Simulation summary

[r2SCAN meta-GGA] Zn3TiRh4 (P4/mmm), on the lattice of Al3TiRh4 (remark: without LO-TO splitting): ω_max(Γ) = 273 cm^-1
[TPSS] K2TaRuO6 (#225): spin polarization near the Fermi level = 39.17 %, largest local magnetic moment (spin contribution) = 1.307 μB
[SCAN+rVV10] Hf2ZrCN (#160) (remark: doubtful: it includes the strain energy of another functional's geometry): E_f = -1.31 eV atom⁻¹
[GAM] SrYScTe4 (#10): cell volume per atom = 37.9 Å³/atom
[GGA-PBEsol] TaRh2Zn (#123): B_0 = 216 GPa
[PET-OMat-S (machine-learned potential)] TaVRh2 (#123): maximum zone-centre vibrational frequency of the computational cell = 240.9 cm^-1, alloy formation enthalpy from the P4/mmm parent compounds VRh and TaRh = -4.492 meV/atom
[M11] Li2CaMgBr4Cl2 (#1): computed VBM–CBM gap = 10.68 eV
[HSE06 hybrid DFT] ordered In0.75Al0.25As0.5Sb0.5 (#35), -0.5% [010] uniaxial strain: frequency of the lowest Γ-point optical mode (negative values denote imaginary frequencies) = 47.42 cm^-1